Calculated properties

With r2SCAN+rVV10, we obtain for a loss peak (mostly the O-H stretch of hydrogen-bonded OH bonded to Mo and Si) in the infrared difference spectrum (after less before, reacting groups only, field normal to the surface, 20 cm-1 line width) of the step O-H* + O-MoCl4* → (O)2MoCl3* + HCl (earlier: MoCl5 binds at O-H and loses Cl as HCl) on amorphous SiO2 with 4.1 OH per nm² (1.5 nm² cell) (remark: not checked against measurements; one small patch, and a learned potential made the glass; the product may have lower forms) a decrease in IR intensity per cell (single-line equivalent, matched by peak height) of 1.6 km/mol. Calculations on a loss peak (mostly the Ge-H stretch of GeH2 bonded to two Si; the lower in wavenumber of 2 such) in the infrared difference spectrum (after less before, reacting groups only, field normal to the surface, 20 cm-1 line width) of the step H* + H* → H2(g) (with one atom from each of two neighbouring top atoms that aren't dimerised (SiH-H and GeH-H); each site atom also has an outer H) on hydrogen-covered 2×1 silicon (001) surface (2.4 nm² cell) with r2SCAN+rVV10 (remark: not checked against measurements; this method's intensities are noisy on Si and Ge, and weak ones by twofold or more; the product may have lower forms) yield a decrease in IR intensity per cell (single-line equivalent, matched by peak height) of 4.0 km/mol.